Calculated properties

| Compound | Space group | System | Theory | Conduction band minimum below the vacuum level [eV] |
|---|---|---|---|---|
| HgN₂ (010) surface | C2/m, #12 | film 8.7 angstroms in thickness | HSE03 | 2.98 |
| YPdAs (11-20) surface | P6₃mc, #186 | film 8.6 angstroms in thickness | r²SCAN | 3.54 |
| BaZnTiSe₄ (100) surface | P4/nbm, #125 | film 8.1 angstroms in thickness | vdW-DF-cx | 4.04 |
| Ba₂Ag₂AsSb (11-20) surface | P-6m2, #187 | film 4.7 angstroms in thickness | r²SCAN | 2.58 |